* otherwise clean Si0.5Ge0.5(001)-2×1, strained to the lattice of Si (−2.0%), reaction SiH2Cl* → SiH2* + Cl* (decomposition of an adsorbed fragment; the group's Cl moves to a surface Si atom that is three or more bonds from its site, and its Si atom bonds to a surface Ge atom that is two bonds from its site) at the two atoms of one dimer (Si-SiH2Cl and Si-Cl), 2.36 nm² cell: transition-state theory on RPBE//r2SCAN+rVV10 (remark: r2SCAN+rVV10 missed its lab check on barriers; a state with two lone dangling bonds may have a lower, spin-polarized form; one random arrangement of the alloy; the reference surface relaxed to a lower form) log10(k/s⁻¹) at 400 °C 4.1, log10(k/s⁻¹) at 600 °C 5.9, log10(k/s⁻¹) at 800 °C 7.0, log10(k/s⁻¹) at 1000 °C 7.8
* Si(111):H (1 H per top Si), etch step (*Si)GeHF2 + HF(g) + H2O(g) → *SiH + GeHF3(g) + H2O(g) (HF breaking the last Ge-Si back bond, with H2O as the proton's relay), in-plane cell area of 1.15 nm²: transition-state theory on HSE06-D3(BJ)//r2SCAN+rVV10 with a CCSD(T) cluster correction (remark: r2SCAN+rVV10 missed its lab check on barriers) base-10 logarithm of the first-order rate constant in s⁻¹ for reaction of the adsorbed reactant at 25 °C -23.8, base-10 logarithm of the first-order rate constant in s⁻¹ for reaction of the adsorbed reactant at 250 °C -8.8, base-10 logarithm of the first-order rate constant in s⁻¹ for reaction of the adsorbed reactant at 600 °C -0.9
* α-cristobalite SiO2(101) with 2.4 OSiMe3 and 2.4 OH per nm², etch step (*O)Si(CH3)3 + HF(g) + HF(g) → *OH + HF(g) + SiF(CH3)3(g) (HF breaking the last Si-O back bond, with a second HF as the proton's relay), 1.63 nm² cell: transition-state theory on r2SCAN+rVV10 (remark: this method missed its lab check on barriers; a higher saddle may lie on the way) log10 of the first-order rate constant in s⁻¹ for reaction of the adsorbed reactant at 25 °C -12.1, log10 of the first-order rate constant in s⁻¹ for reaction of the adsorbed reactant at 250 °C -1.7, log10 of the first-order rate constant in s⁻¹ for reaction of the adsorbed reactant at 600 °C 3.8